{"formula": "2H-MoS2", "sg": "P6_3/mmc, hexagonal", "case": "P dopant on a S site next to a Ti dopant on a Mo site", "xc": "HSE06 hybrid DFT", "association energy for Fermi energy at the valence band edge (> 0 is attractive) [eV]": -0.25, "association energy for Fermi energy at mid-gap (> 0 is attractive) [eV]": -0.81, "association energy for neutral defects (> 0 is attractive) [eV]": -0.25}
{"formula": "tetragonal CuZn2AlSe4", "sg": "I-42m, tetragonal", "case": "(101) face, terminated by half a layer of Cu, with Se beneath, from the bulk band edges", "xc": "r2SCAN meta-GGA", "IP [eV]": 5.40}
{"formula": "Si", "case": "C at a substitutional site next to S at a substitutional site", "xc": "r2SCAN meta-GGA", "trap level Et − Ev (+1/0) [eV]": 0.20}
{"formula": "MgCu2-type EuAl2", "case": "(110) face, terminated by half a layer of Al, with EuAl beneath", "xc": "r2SCAN meta-GGA", "E_vac − EF [eV]": 3.74}
{"formula": "SbAsSe3", "sg": "P21/m", "case": "(113) surface, ending in Se over SbAsSe, Se and Se", "xc": "r2SCAN+rVV10", "mean tensile surface stress (τ11 + τ22)/2 [N/m]": -0.1}
{"formula": "cubic LiSbF4", "sg": "P2_13, cubic", "case": "(100) face, F-terminated, with F, Sb and Li beneath, from the bulk band edges", "xc": "HSE06 hybrid DFT", "IP [eV]": 8.12}
{"formula": "SiS2", "sg": "P21/c", "case": "S on Si's site", "xc": "r2SCAN+rVV10 with HSE06 band edges", "PL FWHM (300 K, hole capture, initial charge -1) [eV]": 0.50}
{"formula": "fluorite CaF2", "case": "O dopant on a F site next to a native F interstitial", "xc": "PBE0", "remark": "O_F–F_i(+2) has rearranged away from the named sites; O_F–F_i(+1) has rearranged away from the named sites", "trap level Et − Ev (+2/+1) [eV]": 1.01}
{"formula": "Ruddlesden–Popper La4Co3O10", "sg": "P2_1/c, monoclinic", "case": "(100) face, O-terminated, with La beneath", "xc": "r2SCAN meta-GGA", "surface formation energy [J/m²]": 1.06}
{"formula": "monoclinic Cu2Te", "sg": "C2/m, monoclinic", "case": "(001) face, Te-terminated, with Cu beneath", "xc": "r2SCAN+rVV10", "E_vac − EF [eV]": 4.41}
{"formula": "Au4In", "sg": "C2/m", "case": "(20-1) surface, ending in half a plane of In over Au", "xc": "r2SCAN meta-GGA", "surface formation energy [J/m²]": 0.87}
{"formula": "rhombohedral LaAlO3", "sg": "R-3c, rhombohedral", "case": "N dopant on an O site next to an Al monovacancy", "xc": "PBE0", "association energy for N_O^{+3} + V_Al^{-2} → (N_O–V_Al)^{+1} (> 0 is attractive) [eV]": 5.41, "association energy for N_O^{0} + V_Al^{-3} → (N_O–V_Al)^{-3} (> 0 is attractive) [eV]": -0.10, "association energy for N_O^{-1} + V_Al^{-3} → (N_O–V_Al)^{-4} (> 0 is attractive) [eV]": -1.00}
{"formula": "half-Heusler MgCuBi", "sg": "F-43m", "case": "(110) surface, ending in MgCuBi over MgCuBi", "xc": "r2SCAN meta-GGA", "mean tensile surface stress (τ11 + τ22)/2 [N/m]": 1.2}
{"formula": "Ce0.5La0.5Fe2P2", "sg": "I4/mmm, tetragonal", "case": "random solid solution", "xc": "r2SCAN meta-GGA", "formation energy per atom [eV per atom]": -0.90}
{"formula": "Ta0.5Nb1.5Se3", "sg": "P2_1/m, monoclinic", "case": "random solid solution", "xc": "r2SCAN meta-GGA", "formation energy per atom [eV per atom]": -0.97}
{"formula": "CrVO4-type TiPO4", "case": "(110) face, P-terminated, with O beneath", "xc": "r2SCAN+U", "vertical relaxation of surface phosphorus (negative towards the centre of the slab) [Å]": 0.16}